{"formula": "Sc2Ni", "sg": "C2/m", "xc": "r²SCAN", "unscreened plasma frequency [eV]": 2.61, "rms band velocity at the Fermi level [×10⁵ m/s]": 2.64, "product of resistivity and mean free path [×10⁻¹⁶ Ω m²]": 20.6, "lowest Drude plasma frequency [eV]": 1.77, "ωp,max [eV]": 3.37, "ρλ product along the best axis [×10⁻¹⁶ Ω m²]": 13.2}